First-principles data

We ran PET-OMat-S (machine-learned potential) on a neutral Sc-on-Ru antisite in ScNbRuRh [F-43m] (32-atom cell, from the pure elements) and found that its formation energy is 1.66 eV.
We ran HSE on a neutral Te interstitial in SnGe4Se4Te [Cm] (30-atom cell, from the pure elements) (remark: doubtful: it includes the strain energy of another functional's geometry) and found that its formation energy is 2.66 eV.
We ran r²SCAN on a neutral magnesium-on-aluminum antisite defect (MgAl) in tetragonal MgGa2Al2 [I4/mmm] (vs. pure elements, 45 atoms/cell) and found that its formation energy is -0.16 eV.
We ran r2SCAN+D3(BJ)-ATM on a neutral Cu vacancy (site 1 of 2) in Cu4ZnAl3 [Pmma] (32-atom cell, from the pure elements) and found that its formation energy is 0.58 eV.
When a neutral nitrogen vacancy (VN) (next to 4 In) in orthorhombic In3AlN2P2 [Amm2] (vs. pure elements, 32 atoms/cell) is calculated with HSE (remark: doubtful: it includes the strain energy of another functional's geometry), the formation energy is 0.66 eV.
We ran r²SCAN on a neutral nitrogen vacancy (VN) (site 4 of 7) in rhombohedral InGa2Al4N7 [R3m] (vs. pure elements, 42 atoms/cell) and found that its formation energy is 4.97 eV.
When a neutral selenium vacancy (VSe) (site 2 of 9) in trigonal Pt5SSe9 [P3m1] (vs. pure elements, 60 atoms/cell) is calculated with MACE-MPA-0 (machine-learned potential) (remark: doubtful: it includes the strain energy of another functional's geometry), the formation energy is 1.40 eV.
We ran r²SCAN on neutral interstitial carbon (C_i) in monoclinic Zr8CO3 [C2/m] (vs. pure elements, 36 atoms/cell) and found that its formation energy is -1.72 eV.
We ran HSE on neutral copper at an interstitial site (Cu_i) in tetragonal RbAuC2 [P4/mmm] (vs. pure elements, 32 atoms/cell) (remark: doubtful: it includes the strain energy of another functional's geometry) and found that its formation energy is 1.68 eV.
When a neutral yttrium vacancy (VY) in rhombohedral YCd2SbO6 [R3] (vs. pure elements, 40 atoms/cell) is calculated with r2SCAN+D3(BJ)-ATM (remark: doubtful: it includes the strain energy of another functional's geometry), the formation energy is 14.52 eV.
When a neutral silver vacancy (VAg) (site 3 of 3) in monoclinic Ag5Al3 [C2/m] (24-atom supercell, Ag-rich conditions) is calculated with r²SCAN, the formation energy is 0.65 eV.
We ran r²SCAN on neutral interstitial gold (Au_i) in orthorhombic Ba6Au2Al [Fmmm] (vs. pure elements, 27 atoms/cell) and found that its formation energy is -1.10 eV.
When a neutral zinc vacancy (VZn) in monoclinic HgZn2Te3 [Cm] (vs. pure elements, 30 atoms/cell) is calculated with HSE (remark: doubtful: it includes the strain energy of another functional's geometry), the formation energy is 3.04 eV.
When a neutral niobium-on-silicon antisite defect (NbSi) (site 1 of 3) in trigonal NbTi2Si3C6 [P3m1] (vs. pure elements, 48 atoms/cell) is calculated with GGA-PBEsol, the formation energy is 0.75 eV.
We ran r²SCAN on a neutral phosphorus vacancy (VP) in hexagonal Zr5Sb3P [P63/mcm] (vs. pure elements, 36 atoms/cell) and found that its formation energy is 1.61 eV.
We ran GGA-PBEsol on a neutral copper vacancy (VCu) in cubic Ti2MoCu [Fm-3m] (vs. pure elements, 32 atoms/cell) and found that its formation energy is 2.05 eV.